DFT (PBE) gives Nb3Cr3Ga2 (space group Pmm2) a ΔH_f of -0.02 eV/atom. DFT (PBEsol) gives NiCd2Al (space group Pm) a ΔH_f of -0.07 eV/atom. r2SCAN+rVV10 gives PbSnO2 (space group Cmc21) (remark: doubtful: it includes the strain energy of another functional's geometry) a ΔH_f of -1.33 eV/atom. SevenNet-l3i5 (machine-learned potential) gives ZrNi3 (space group Pm-3m) a ΔH_f of -0.44 eV/atom. DFT-LDA predicts that Fe3Ni5 (space group Pmm2) (remark: doubtful: it includes the strain energy of another functional's geometry) has a ΔH_f of 0.04 eV/atom. MACE-MPA-0 (machine-learned potential) predicts that RhPtAl2 (space group P4/mmm) has a ΔH_f of -1.01 eV/atom. DFT (r2SCAN) predicts that ScAs (scandium monoarsenide) (space group P63/mmc) (started as wurtzite) has a ΔH_f of -1.40 eV/atom. When ScAs (NaCl type, Fm-3m) is measured, the formation enthalpy is -272.7 kJ/mol (298 K). SevenNet-l3i5 (machine-learned potential) gives NbPbSi2Ge4 (space group Pm) a ΔH_f of 0.18 eV/atom. MACE-MPA-0 (machine-learned potential) gives PdPt2NiSi4 (space group Pm) a ΔH_f of -0.61 eV/atom. DFT (r2SCAN) predicts that Cd5MgS3Se3 (space group P3m1) has a ΔH_f of -0.91 eV/atom. DFT (PBE) predicts that LiTiPd2 (space group Fm-3m) (remark: doubtful: it includes the strain energy of another functional's geometry) has a ΔH_f of -0.53 eV/atom. DFT (PBE) predicts that Ir2Cu (space group I4/mmm) has a ΔH_f of 0.11 eV/atom. DFT-LDA predicts that LuSi2TaO8 (space group I-4) (remark: doubtful: it includes the strain energy of another functional's geometry) has a ΔH_f of -3.27 eV/atom. DFT (r2SCAN) predicts that ZrTiSi2 (space group Pmmn) (remark: doubtful: it includes the strain energy of another functional's geometry) has a ΔH_f of -0.57 eV/atom. DFT (PBEsol) predicts that Li4NbCu3O8 (space group C2/m) has a ΔH_f of -1.58 eV/atom. optB86b-vdW gives SiTa (space group P63/mmc) a ΔH_f of -0.26 eV/atom.